Compound  Symmetry  experimental value  Method  Result
RbKGeS3  #12  -  r²SCAN+rVV10 shifted to the HSE06 gap  long-wavelength index of refraction 1.96; ε_inf 3.82; optical constant n at 589 nm 2.02; static electronic birefringence 0.105; birefringence value (Δn) at λ = 589 nm 0.120; reciprocal dispersive power 21
BaGeRuO6  #149  -  r²SCAN shifted to the HSE06 gap  long-wavelength index of refraction 2.30; ε_inf 5.29; optical constant n at 589 nm 2.50; static electronic birefringence 0.257; birefringence value (Δn) at λ = 589 nm 0.364; absorption threshold for vertical transitions at α = 1 μm⁻¹ 1.72 eV
Li2Hf(OH)6  #148  -  r²SCAN+rVV10 shifted to the HSE06 gap  long-wavelength index of refraction 1.67; ε_inf 2.80; optical constant n at 589 nm 1.69; static electronic birefringence 0.025; birefringence value (Δn) at λ = 589 nm 0.023; reciprocal dispersive power 61
C13H11BF2N2O  P-1  -  r²SCAN+rVV10 shifted to the HSE06 gap  long-wavelength index of refraction 1.83; ε_inf 3.33; optical constant n at 589 nm 1.92; static electronic birefringence 0.298; birefringence value (Δn) at λ = 589 nm 0.409; reciprocal dispersive power 9.9
Cs2SrPu2O7  #139  -  r²SCAN shifted to the HSE06 gap  long-wavelength index of refraction 2.04; ε_inf 4.16; optical constant n at 589 nm 2.12; static electronic birefringence 0.071; birefringence value (Δn) at λ = 589 nm 0.055; absorption threshold for vertical transitions at α = 1 μm⁻¹ 2.76 eV
Na3Ba2PaS6  #12  -  r²SCAN+rVV10 shifted to the HSE06 gap  long-wavelength index of refraction 2.13; ε_inf 4.54; optical constant n at 589 nm 2.23; static electronic birefringence 0.064; birefringence value (Δn) at λ = 589 nm 0.071; reciprocal dispersive power 14
KNaWF6  #163  -  r²SCAN+U shifted to the HSE06 gap  long-wavelength index of refraction 1.44; ε_inf 2.09; optical constant n at 589 nm 1.46; static electronic birefringence 0.017; birefringence value (Δn) at λ = 589 nm 0.015; absorption threshold for vertical transitions at α = 1 μm⁻¹ 6.12 eV
LaBiCu2O2Se2  #99  -  r²SCAN shifted to the HSE06 gap  long-wavelength index of refraction 3.01; ε_inf 9.05; optical constant n at 589 nm 3.25; static electronic birefringence 0.177; birefringence value (Δn) at λ = 589 nm 0.018; absorption threshold for vertical transitions at α = 1 μm⁻¹ 1.06 eV
RbMnCrSe3  #11  -  r²SCAN+rVV10 shifted to the HSE06 gap  long-wavelength index of refraction 2.56; ε_inf 6.55; optical constant n at 589 nm 2.98; static electronic birefringence 0.331; birefringence value (Δn) at λ = 589 nm 0.656; absorption threshold for vertical transitions at α = 1 μm⁻¹ 2.20 eV
Zr3TiS8  #166  -  r²SCAN+rVV10 shifted to the HSE06 gap  long-wavelength index of refraction 2.98; ε_inf 8.91; optical constant n at 589 nm 3.84; static electronic birefringence 0.536; birefringence value (Δn) at λ = 589 nm 1.045; absorption threshold for vertical transitions at α = 1 μm⁻¹ 1.65 eV
Ti3SBr6Cl  #156  -  r²SCAN+U+rVV10 shifted to the HSE06 gap  long-wavelength index of refraction 2.18; ε_inf 4.76; optical constant n at 589 nm 2.34; static electronic birefringence 0.154; birefringence value (Δn) at λ = 589 nm 0.271; absorption threshold for vertical transitions at α = 1 μm⁻¹ 2.37 eV
Ga2AsS4  #126  -  r²SCAN shifted to the HSE06 gap  long-wavelength index of refraction 2.70; ε_inf 7.31; optical constant n at 589 nm 2.95; static electronic birefringence 0.241; birefringence value (Δn) at λ = 589 nm 0.355; reciprocal dispersive power 7.8
Cu2MgRh4S8  #166  -  r²SCAN shifted to the HSE06 gap  long-wavelength index of refraction 3.60; ε_inf 12.9; optical constant n at 589 nm 4.36; static electronic birefringence 0.079; birefringence value (Δn) at λ = 589 nm 0.564; absorption threshold for vertical transitions at α = 1 μm⁻¹ 1.34 eV
MgCrF5  #71  -  r²SCAN+U shifted to the HSE06 gap  long-wavelength index of refraction 1.46; ε_inf 2.13; optical constant n at 589 nm 1.47; static electronic birefringence 0.015; birefringence value (Δn) at λ = 589 nm 0.016; reciprocal dispersive power 72
PbSnTe2  R-3m  Pb0.50Sn0.50Te (alloy): electronic permittivity 35.3 (4.5e+20 carriers per cm³, 77 K, p-type, infrared reflectivity)  r²SCAN+rVV10 shifted to the HSE06 gap  long-wavelength index of refraction 5.57; ε_inf 31.1; optical constant n at 589 nm 4.80; static electronic birefringence 0.004; birefringence value (Δn) at λ = 589 nm 0.025; absorption threshold for vertical transitions at α = 1 μm⁻¹ 0.89 eV
PdPoBr2  P21/m  -  r²SCAN+rVV10 shifted to the HSE06 gap  long-wavelength index of refraction 3.68; ε_inf 13.5; optical constant n at 589 nm 4.97; static electronic birefringence 0.851; birefringence value (Δn) at λ = 589 nm 1.589; absorption threshold for vertical transitions at α = 1 μm⁻¹ 1.41 eV
1T-Sc2CCl2  #164  -  r²SCAN+rVV10 shifted to the HSE06 gap  long-wavelength index of refraction 2.59; ε_inf 6.71; optical constant n at 589 nm 3.56; static electronic birefringence 0.291; birefringence value (Δn) at λ = 589 nm 1.336; absorption threshold for vertical transitions at α = 1 μm⁻¹ 2.01 eV
KSr2ScCl8  #10  -  r²SCAN+rVV10 shifted to the HSE06 gap  long-wavelength index of refraction 1.66; ε_inf 2.76; optical constant n at 589 nm 1.69; static electronic birefringence 0.030; birefringence value (Δn) at λ = 589 nm 0.032; reciprocal dispersive power 38
CsCe2CuSeS3  #63  -  r²SCAN+rVV10 shifted to the HSE06 gap  long-wavelength index of refraction 2.28; ε_inf 5.22; optical constant n at 589 nm 2.41; static electronic birefringence 0.101; birefringence value (Δn) at λ = 589 nm 0.136; absorption threshold for vertical transitions at α = 1 μm⁻¹ 2.55 eV
BaCu2V2O8  I-42d  -  r²SCAN shifted to the HSE06 gap  long-wavelength index of refraction 2.07; ε_inf 4.27; optical constant n at 589 nm 2.13; static electronic birefringence 0.008; birefringence value (Δn) at λ = 589 nm 0.011; reciprocal dispersive power 25
RbRh(SO4)2  #12  -  r²SCAN shifted to the HSE06 gap  long-wavelength index of refraction 1.75; ε_inf 3.05; optical constant n at 589 nm 1.78; static electronic birefringence 0.035; birefringence value (Δn) at λ = 589 nm 0.045; reciprocal dispersive power 30
SrMgTe2  #166  -  r²SCAN+rVV10 shifted to the HSE06 gap  long-wavelength index of refraction 2.57; ε_inf 6.60; optical constant n at 589 nm 2.79; static electronic birefringence 0.025; birefringence value (Δn) at λ = 589 nm 0.044; absorption threshold for vertical transitions at α = 1 μm⁻¹ 3.04 eV
CsPb(HF2)3  #148  -  r²SCAN shifted to the HSE06 gap  long-wavelength index of refraction 1.51; ε_inf 2.29; optical constant n at 589 nm 1.53; static electronic birefringence 0.011; birefringence value (Δn) at λ = 589 nm 0.012; reciprocal dispersive power 51
Rb2PbF6  #164  -  r²SCAN shifted to the HSE06 gap  long-wavelength index of refraction 1.52; ε_inf 2.31; optical constant n at 589 nm 1.53; static electronic birefringence 0.025; birefringence value (Δn) at λ = 589 nm 0.026; reciprocal dispersive power 53